Simulation summary

compound, case, method, remark, result
initially bare Si0.5Ge0.5(100)-p(2×2) with buckled dimers after adsorption of 13.1 H per nm², 1.23 nm² cell, r2SCAN+rVV10, "a rebuilt layer, which a real surface needn't reach; one random arrangement of the alloy", "pre-modification mean Bader charge of surface Ge that becomes bonded to 1 added H 0.00 e; Q_Bader (mean, after modification) of surface Ge bonded to 1 added H 0.04 e; mean length of the intact back bonds to Ge, Si before the modification (surface Ge bonded to 1 H of the added atoms) 2.477 Å; mean length of the intact back bonds to Ge, Si after the modification (surface Ge bonded to 1 H of the added atoms) 2.404 Å"
monolayer MoS2 with 5.7 × 10¹⁴ cm⁻² of adsorbed hydrogen, 1.40 nm² cell, r2SCAN+rVV10, "a rebuilt layer, which a real surface needn't reach; its electronic state is in doubt", "⟨q_Bader⟩ before modification, lifted surface S bonded to 1 added H -0.66 e; mean Bader charge on the modified surface, lifted S bonded to 1 added H 0.03 e"
"Ge(110), with one H on each top Ge atom, after adsorbing 2.2 HCl per nm²", 1.36 nm² cell, r2SCAN+rVV10, "a rebuilt layer, which a real surface needn't reach", "⟨q_Bader⟩ before modification, lifted surface Ge bonded to 1 added H 0.31 e; mean Bader charge on the modified surface, lifted Ge bonded to 1 added H 1.00 e; avg. d(Ge–Ge) of intact backbonds before modification (lifted surface Ge bound to 1 added H) 2.432 Å; ⟨d_Ge–Ge⟩ of intact back bonds on the modified surface (lifted surface Ge bearing 1 added H) 2.408 Å"
"a rearranged form of hydroxylated tetragonal SrTiO3(001), SrO-ended, with OH that bridge two Sr and lattice OH, after replacing 0.8 OH per nm² by F", 1.21 nm² cell, r2SCAN+rVV10, -, "pre-modification mean Bader charge of surface Sr that becomes bonded to 1 added F 1.63 e; Q_Bader (mean, after modification) of surface Sr bonded to 1 added F 1.64 e; avg. Sr-O back bond length, surface before modification, intact bonds, surface Sr with 1 added F 2.613 Å; mean d(Sr–O) of intact back bonds, post-modification, surface Sr with 1 added F 2.612 Å"
Cl/ZrN(100) with 14.3 Cl atoms nm⁻² adsorbed on the originally clean surface, 0.84 nm² cell, r2SCAN+rVV10, "a rebuilt layer, which a real surface needn't reach; its electronic state is in doubt; the slab may be too thin; this coverage is unstable against its neighbours, or a lower structure was missed", "pre-modification mean Bader charge of surface Zr that becomes bonded to 2 added Cl 1.99 e; Q_Bader (mean, after modification) of surface Zr bonded to 2 added Cl 2.36 e; avg. Zr-N back bond length, surface before modification, intact bonds, surface Zr with 2 added Cl 2.268 Å; mean d(Zr–N) of intact back bonds, post-modification, surface Zr with 2 added Cl 2.329 Å"
reconstructed clean C54-TiSi2(001) after adsorption of 5.1 N per nm², 1.57 nm² cell, r2SCAN+rVV10, "a rebuilt layer, which a real surface needn't reach", "pre-modification mean Bader charge of surface Si that becomes bonded to 1 added N -0.53 e; Q_Bader (mean, after modification) of surface Si bonded to 1 added N 0.33 e; mean length of the intact back bonds to Si, Ti before the modification (surface Si bonded to 1 N of the added atoms) 2.607 Å; mean length of the intact back bonds to Si, Ti after the modification (surface Si bonded to 1 N of the added atoms) 2.624 Å"
"4H-SiC(0001) with a full H monolayer on the surface Si atoms, after 6.1 nm⁻² of the H have been replaced by Cl", 0.98 nm² cell, r2SCAN+rVV10, on the hexagonally stacked one of this polytype's two terraces, "pre-modification mean Bader charge of surface Si that becomes bonded to 1 added Cl 2.87 e; Q_Bader (mean, after modification) of surface Si bonded to 1 added Cl 2.93 e; avg. Si-C back bond length, surface before modification, intact bonds, surface Si with 1 added Cl 1.879 Å; mean d(Si–C) of intact back bonds, post-modification, surface Si with 1 added Cl 1.874 Å"
"initially bare Nb(110), after adsorbing 19.6 H per nm²", 0.92 nm² cell, r2SCAN+rVV10, -, "pre-modification mean Bader charge of surface Nb that becomes bonded to 1 added H 0.10 e; Q_Bader (mean, after modification) of surface Nb bonded to 1 added H 0.21 e; pre-modification average Nb–Nb back-bond distance (bonds that remain unbroken) at surface Nb sites that bind 1 added H 2.835 Å; avg. Nb-Nb back bond length, modified surface, intact bonds, surface Nb with 1 added H 2.881 Å"
"initially bare rutile GeO2(110), after adsorbing 3.7 HCl per nm²", 1.07 nm² cell, r2SCAN+rVV10, sensitive to the slab's thickness, "pre-modification mean Bader charge of surface Ge that becomes bonded to 1 added Cl 2.53 e; Q_Bader (mean, after modification) of surface Ge bonded to 1 added Cl 2.48 e; avg. Ge-O back bond length, surface before modification, intact bonds, surface Ge with 1 added Cl 1.852 Å; mean d(Ge–O) of intact back bonds, post-modification, surface Ge with 1 added Cl 1.907 Å"
"initially bare α-MoO3(010), after adsorbing 7.0 HBr per nm²", 1.29 nm² cell, r2SCAN+rVV10, "a rebuilt layer, which a real surface needn't reach; the slab may be too thin", "⟨q_Bader⟩ before modification, lifted surface Mo bonded to 3 added Br 2.80 e; mean Bader charge on the modified surface, lifted Mo bonded to 3 added Br 2.39 e; mean interatomic distance r(Mo–O) in the unmodified structure for back bonds that remain intact when surface Mo binds 3 added Br and is lifted 2.180 Å; avg. Mo–O backbond length, post-modification (intact bonds only, raised surface Mo with 3 added Br attached) 1.708 Å"
"GaN (10-10) slab with every top Ga bonded to one NH2 and every top N to one H, plus 6.1 adsorbed HF per nm²", 0.99 nm² cell, r2SCAN+rVV10, -, "⟨q_Bader⟩ before modification, lifted surface N bonded to 1 added H -1.31 e; mean Bader charge on the modified surface, lifted N bonded to 1 added H -1.15 e"
OH-terminated MgO(111) (initial bridging hydroxyl density 13.1 nm⁻²) with HCl adsorbed at a coverage of 8.7 nm⁻², 0.92 nm² cell, r2SCAN+rVV10, "a rebuilt layer, which a real surface needn't reach", "⟨q_Bader⟩ before modification, lifted surface Mg bonded to 3 added Cl 1.75 e; mean Bader charge on the modified surface, lifted Mg bonded to 3 added Cl 1.73 e; mean interatomic distance r(Mg–O) in the unmodified structure for back bonds that remain intact when surface Mg binds 3 added Cl and is lifted 2.015 Å; avg. Mg–O backbond length, post-modification (intact bonds only, raised surface Mg with 3 added Cl attached) 2.037 Å"